Calculated properties

Formula; Symmetry; System; Method; Result
Mo6PtAl; No. 200; ε_biax = +0.8% in the (110) plane; EAM (force field); "E_strained − E_unstrained 2.427 meV per atom; half-trace of the in-plane stress tensor (compression negative) 2.982 GPa"
B4N3P; No. 156; -; DFT-PBEsol; "N(E) within ~0.2 eV of EF 0.079 states/eV per atom; Voigt–Reuss–Hill shear modulus 236.7 GPa; Young's modulus (Voigt–Reuss–Hill average) 544.7 GPa; C11 507.2 GPa; C12 16.73 GPa; C13 157.9 GPa"